Calculated properties

| formula | space group | theory | result |
|---|---|---|---|
| MgPd6Cu | P4/mmm | r2SCAN | plasma frequency ω_p 5.91 eV; rms Fermi velocity ⟨v_F²⟩^(1/2) 4.27 ×10⁵ m/s; bulk resistivity × electron mean free path 7.44 ×10⁻¹⁶ Ω m² |
| Hf2Pd2AlBi | I-42d | r²SCAN shifted to the HSE06 gap | ordinary index n_o at 589 nm (E ⊥ c) 4.99; refractive index n_c at 589 nm 5.49 |
| PtAgAu4 | Cmc21 | r2SCAN | ΔH_f -0.01 eV/atom |
| rhombohedral Ga₃O₃(AsO₄) | R3m | r2SCAN | average electron effective mass 0.31 mₑ |
| Sr2Pt6AlB | R-3m | r2SCAN | elastic constant C11 195 GPa; elastic constant C12 87.9 GPa; elastic constant C13 113 GPa; elastic constant C33 190 GPa; elastic constant C44 52.4 GPa; elastic constant C14 -15.5 GPa |
| orthorhombic Zr₂CuP | Amm2 | r2SCAN | real part ε_1 of the complex permittivity for 633 nm light 8.5; imaginary part of the dielectric function at 633 nm 17 |
| monoclinic Ca₂Y₃Pt₂ | C2/m | r2SCAN | reflectivity at 450 nm 46 %; reflectivity at 550 nm 56 %; reflectivity at 633 nm 59 %; reflectivity at 650 nm 59 % |
| SrCoN | Pnma | r2SCAN | average Bader charge of Sr 1.45 e; average Bader charge of Co 0.13 e; average Bader charge of N -1.58 e |